Task: estimate the DFT (r2SCAN) result for YCu₂Ge₂ (space group I4/mmm, No. 139).
Answer: maximum phonon energy 34 meV

Task: estimate the DFT (r2SCAN) result for monoclinic Pt₃Si (at a temperature of 300 K).
Answer: frequency at which the normalised accumulated lattice thermal conductivity for 100 nm crystallites reaches 50% 60 1/cm and frequency at which the normalised accumulated lattice thermal conductivity for 100 nm crystallites reaches 90% 132 1/cm

Q: What does DFT (r2SCAN) give for PtSnS (space group Pca21) (at 300 K)?
A: The frequency at which the normalised accumulated lattice thermal conductivity reaches 50% is 57 1/cm and the frequency at which the normalised accumulated lattice thermal conductivity reaches 90% is 98 1/cm.

Task: estimate the r2SCAN+rVV10 result for Ba₂ZnP₂ (space group Ibam, No. 72) (at a temperature of 600 K).
Answer: frequency at which the normalised accumulated lattice thermal conductivity reaches 50% 35 1/cm and frequency at which the normalised accumulated lattice thermal conductivity reaches 90% 92 1/cm

Task: estimate the r2SCAN+rVV10 result for RhGeTe₃ (space group R3̄, No. 148) (at a temperature of 600 K).
Answer: 100 × F_cubic/F_harmonic at classical thermal displacements 23, percentage share of four-phonon interactions in the scattering of heat-conducting phonons 11 and coherences' conductivity κ_C as a percentage of total lattice thermal conductivity 2

Task: estimate the DFT (r2SCAN) result for lithium hexathiohypodiphosphate (space group P3̄m1, No. 164).
Answer: average longitudinal optical (LO) phonon energy 46 meV

Task: estimate the DFT (r2SCAN) result for Ruddlesden-Popper Ba₂ZrO₄ (space group I4/mmm, No. 139).
Answer: average linear thermal expansion coefficient at 1000 K 11.4 ppm/K and average linear thermal expansion coefficient at 1300 K 11.5 ppm/K

Q: What does r2SCAN+U give for Y₃CrO₆ (space group R3̄, No. 148) (at a temperature of 300 K)?
A: The lattice thermal conductivity κ_L is 13 W m-1 K-1, the κ_L (isotopically pure) is 13 W m-1 K-1, the lattice thermal conductivity including grain-boundary scattering (100 nm grains) is 6.6 W m-1 K-1, the lattice thermal diffusivity is 5.5 mm²/s, the isochoric heat capacity Cv is 2.43 MJ/(m³ K) and the heat-capacity-weighted anharmonic linewidth-to-frequency ratio in percent is 1.1.

Task: estimate the HSE06+SOC result for positive charge carriers (holes) in clinoenstatite-type magnesium metagermanate.
Answer: largest ratio of power factor to scattering time at 300 K 15 ×10¹⁰ W/(m K² s), largest ratio of power factor to scattering time at 600 K 34 ×10¹⁰ W/(m K² s) and largest ratio of power factor to scattering time at 900 K 40 ×10¹⁰ W/(m K² s)

Task: estimate the DFT (r2SCAN) result for strontium bismuth niobate (space group Cmc2₁, No. 36).
Answer: one-dimensional rms displacement of Sr atoms at 298 K 0.081 angstrom, one-dimensional rms displacement of Bi atoms at 298 K 0.096 angstrom, one-dimensional rms displacement of Nb atoms at 298 K 0.064 angstrom and one-dimensional rms displacement of O atoms at 298 K 0.095 angstrom

Q: What does PBEsol+SOC give for YPtSn (space group P6̄2m, No. 189)?
A: The maximum phonon energy is 25 meV.

Q: What does DFT (r2SCAN) give for Zr₃Ni₄Sb₄ (space group I4̄2m, No. 121)?
A: The formation enthalpy is -0.7 eV per atom.

Q: What does r2SCAN+U give for MgFeP₄O₁₂ (space group C2/c, No. 15)?
A: The one-dimensional rms displacement of Mg atoms at 0 K is 0.051 angstrom, the one-dimensional rms displacement of Fe atoms at 0 K is 0.042 angstrom, the one-dimensional rms displacement of P atoms at 0 K is 0.041 angstrom and the one-dimensional rms displacement of O atoms at 0 K is 0.060 angstrom.

Task: estimate the DFT (r2SCAN) result for HfGa₂ (space group I4₁/amd, No. 141).
Answer: plasma frequency 4.2 eV, ⟨v_F²⟩^(1/2) 0.63 ×10⁶ m/s, density of states at the Fermi level for both spins 0.30 per eV per atom, electron–phonon mass-enhancement parameter λ 0.35, transport electron-phonon coupling constant 0.36 and phonon energy ħω where cumulative λ_tr(ω) reaches λ_tr/2 14 meV

Task: estimate the DFT (r2SCAN) result for Zr₂RuPdBi₂ (space group I4̄2d, No. 122) (at a temperature of 600 K).
Answer: lattice thermal conductivity κ_L 4.1 W m-1 K-1, κ_L (isotopically pure) 4.1 W m-1 K-1, lattice thermal conductivity including grain-boundary scattering (100 nm grains) 2.8 W m-1 K-1, lattice thermal diffusivity 2.2 mm²/s, isochoric heat capacity Cv 1.84 MJ/(m³ K) and heat-capacity-weighted anharmonic linewidth-to-frequency ratio in percent 1.3

Q: What does DFT (r2SCAN) give for Y₂SeF₄ (space group R3̄m, No. 166)?
A: The high-frequency dielectric constant is 4.10, the ionic part of the relative permittivity is 12.1, the refr. index is 2.02, the Δn is 0.097, the reflectance R (hν < E_g) is 0.115 and the optical polarizability is 12.2 Å³ per formula unit.

Q: What does DFT (r2SCAN) give for Ba₂Cu₂US₅ (space group C2/m, No. 12)?
A: The formation enthalpy is -1.7 eV per atom.

Q: What does DFT (r2SCAN) give for ThNi₂H₂ (space group P6/mmm, No. 191)?
A: The superconducting energy gap is 0.20 meV, the relative variation of the superconducting energy gap Δ is 52 %, the λ_L is 46 nm, the superconducting coherence length is 360 nm, the Sommerfeld constant γ including the electron-phonon factor (1 + λ) is 7.9 mJ/(K² mol of formula units) and the density of states at the Fermi level for both spins is 0.44 per eV per atom.

Task: estimate the r2SCAN+SOC result for positive charge carriers (holes) in Bi₃ScO₆ (space group R3̄, No. 148).
Answer: largest ratio of power factor to scattering time at 300 K 12 ×10¹⁰ W/(m K² s), largest ratio of power factor to scattering time at 600 K 15 ×10¹⁰ W/(m K² s) and largest ratio of power factor to scattering time at 900 K 16 ×10¹⁰ W/(m K² s)

Task: estimate the r2SCAN+SOC result for positive charge carriers (holes) in ZnSbF₇ (space group Imma, No. 74).
Answer: largest ratio of power factor to scattering time at 300 K 8.6 ×10¹⁰ W/(m K² s), largest ratio of power factor to scattering time at 600 K 18 ×10¹⁰ W/(m K² s) and largest ratio of power factor to scattering time at 900 K 24 ×10¹⁰ W/(m K² s)

Task: estimate the DFT (r2SCAN) result for half-Heusler HoNiSb.
Answer: powder SHG coefficient 171 pm/V, largest nonlinear optical coefficient d with fundamental and second harmonic polarised in the same direction 234 pm/V, refr. index 4.085 and Miller's rule coefficient Δ 0.044 pm/V

Q: What does r2SCAN+rVV10 give for Ba4CaTe5 (space group R-3m)?
A: The one-dimensional rms displacement of Ba atoms at 0 K is 0.041 angstrom, the one-dimensional rms displacement of Ca atoms at 0 K is 0.058 angstrom and the one-dimensional rms displacement of Te atoms at 0 K is 0.042 angstrom.

Task: estimate the HSE06+SOC result for electrons in pyrite-type GeN2 (space group Pa-3).
Answer: S (600 K, doping 1e+18 cm⁻³) -682 μV/K, S (600 K, doping 1e+19 cm⁻³) -484 μV/K, S (600 K, doping 1e+20 cm⁻³) -289 μV/K and S (600 K, doping 1e+21 cm⁻³) -120 μV/K

Task: estimate the HSE06+SOC result for α-lanthanum disulfide.
Answer: intrinsic thermopower at 900 K with a scattering rate proportional to the density of states -675 μV/K